Computed values

Within HSE06 on r²SCAN geometries, wurtzite CdS, space group P6₃mc (No. 186), doped with Cl at 2.78% of the S sites (5.5×10^20 cm^-3) (non-SOC calculation, ordered array of charge-neutral dopants, undoped r2SCAN+rVV10 cell parameters) (remark: not checked against measurements) is found to have a dopant-induced VB edge shift (host-core reference) of -0.034 eV, a valence-band-edge spectral weight after doping of 94 %, a VBM weight on Cl of 0.2 %, a ΔE_CBM (doped minus undoped, host cores aligned) of -0.116 eV, a conduction-band-edge spectral weight after doping of 99 % and a fraction of the conduction band edge state on chlorine of 0.9 %.

AlSb (F-43m) with Zn on 6.25% of the Al sites (1.1×10²¹ cm⁻³) (periodic array of neutral dopants, at the undoped r2SCAN+rVV10 lattice, no spin-orbit coupling) was studied in LAK on r²SCAN geometries (remark: not checked against measurements), where its dopant-induced VB edge shift (host-core reference) equals 0.158 eV, its valence-band-edge spectral weight after doping equals 95 %, its VBM weight on Zn equals 2.8 %, its ΔE_CBM (doped minus undoped, host cores aligned) equals 0.098 eV, its conduction-band-edge spectral weight after doping equals 99 % and its fraction of the conduction band edge state on zinc equals 1.9 %.